HSE run on lithium metavanadate (C2/m) finished: bulk modulus K at the HSE06 level = 53 GPa, G_HSE06 = 24 GPa, Young's modulus calculated with HSE06 = 62 GPa
r²SCAN+U run on KNiF6 (R-3m) finished: heat of formation = -1.76 eV atom⁻¹
r²SCAN+U run on MgZnVO4 (P4122) (remark: the magnetic order is undecided) finished: magnetic moment per atom = 0.00 μB per atom
r²SCAN, on the structure from rev-vdW-DF2 run on Tl2GeBr4Cl2 (Imm2) finished: high-frequency dielectric constant calculated with r2SCAN = 4.65